Computed values

Calculations on a (111)-oriented surface of TbNiSi$_{2}$ (Cmcm, orthorhombic) (spin-restricted) with r2SCAN yield a work function of 4.20 eV.

With r2SCAN, we obtain for a (111)-oriented surface of FeCo$_{2}$Si$_{6}$ (Cmcm, orthorhombic) (spin-restricted) a work function of 4.98 eV.

With r2SCAN, we obtain for the (10-10) surface of PtB (P-3m1) a work function of 5.45 eV.

With r2SCAN, we obtain for a (110)-oriented surface of Ca$_{3}$YO$_{4}$ (Pm-3m, cubic) a work function of 2.48 eV.

Calculations on a (211)-oriented surface of SbBr$_{4}$ (Fd-3m, cubic) with r²SCAN+rVV10 yield a work function of 6.18 eV.

With r2SCAN, we obtain for a (101)-oriented surface of WRu (P4/mmm, tetragonal) a work function of 4.87 eV.

Calculations on a (211)-oriented surface of NiCuAl$_{2}$ (Fm-3m, cubic) (spin-restricted) with r2SCAN yield a work function of 4.54 eV.

With PBEsol, we obtain for a (331)-oriented surface of ScTiOs$_{2}$ (Fm-3m, cubic) a work function of 4.10 eV.

Calculations on a (021)-oriented surface of Li$_{2}$Pd$_{2}$H$_{3}$ (Cmmm, orthorhombic) with r2SCAN yield a work function of 4.15 eV.

Calculations on a (101)-oriented surface of ThCu$_{5}$Sn (Pnma, orthorhombic) with r²SCAN+rVV10 yield a work function of 4.38 eV.

Calculations on a (211)-oriented surface of Cu3Au-type PdCu$_{3}$ with PBEsol yield a work function of 4.74 eV.

Calculations on the (151) surface of W5Mo (Cmmm) with r²SCAN+rVV10 yield a work function of 4.61 eV.

Calculations on a (111)-oriented surface of Rh$_{3}$ZnGa$_{2}$ (P4/mmm, tetragonal) with r2SCAN yield a work function of 4.57 eV.

Calculations on a (110)-oriented surface of YTcRu (Cmcm, orthorhombic) with r2SCAN yield a work function of 3.09 eV.

With r2SCAN, we obtain for a (001)-oriented surface of YSc$_{2}$O$_{4}$ (Cmcm, orthorhombic) a work function of 3.64 eV.

With r2SCAN, we obtain for a (113)-oriented surface of Ta$_{2}$Os$_{4}$ZnSn (P4/mmm, tetragonal) a work function of 4.41 eV.